{"formula": "NiVTe2", "sg": "Pmna", "xc": "r2SCAN+rVV10", "lead of the lowest order, collinear or not, over parallel spins [meV per magnetic atom]": 48}
{"formula": "Ba2LaRuO6", "sg": "C2/m", "case": "V_O[0] defect", "xc": "r2SCAN", "change of the net moment by a vacancy [μB]": 1.24}